Calculated properties

According to one-shot HSE06 on r²SCAN+rVV10 orbitals and geometries, a Pca2_1 HfO₂ (101) slab in vacuum (8 cation layers) (polar axis c, with 1 × (Cl⁻ added on the positive face and H⁺ added on the negative face) per 36 Å² cell) (remark: this method missed its lab check; sensitive to the arrangement of H; the k-mesh can miss a band edge) has a bulk-based ionization potential (IP) of the positive polar face of 8.25 eV and an ionization energy from the bulk VBM at the negative polar surface of 6.87 eV.
At the r²SCAN+rVV10 level, a free-standing (101) film of 8 cation layers cut from polar orthorhombic (Pca21) Hf0.5Zr0.5O2 (polar axis c, Hf and Zr in alternate planes, with 2 H2O taken up on each face and 1 × (H⁺ taken off on the positive face and H⁺ added on the negative face) per 37 Å² cell) (remark: not checked against measurements; sensitive to the arrangement of H; the k-mesh can miss a band edge) shows an ionization energy at the positive polar face of 6.69 eV, an ionization energy of the negative polar surface of 5.42 eV, an electron affinity E_vac − E_C on the side with positive bound polarization charge of 2.39 eV, a depth of the conduction band minimum below the vacuum level of the negative polar face of 1.13 eV and a calculated band gap E_g (counting any surface states) of 4.3 eV.
At the HSE06 on r²SCAN+rVV10 geometries level, a freestanding (111)-oriented monoclinic ZrO₂ (P21/c) thin film with a thickness of 2 cation layers (bare) (remark: this method missed its lab check; the k-mesh can miss a band edge) shows an ionization energy (IE) from the bulk VBM to the mean vacuum level of the two faces of 7.90 eV.
According to one-shot HSE06 on r²SCAN+rVV10 orbitals and geometries, a free-standing (101) film of 4 cation layers cut from anatase (I41/amd) TiO2 (2×1 cell, with 1 × (O replaced by 2 F) on each face per 39 Å² cell) (remark: not checked against measurements; the k-mesh can miss a band edge) has an average ionization potential of the two surfaces of 9.52 eV.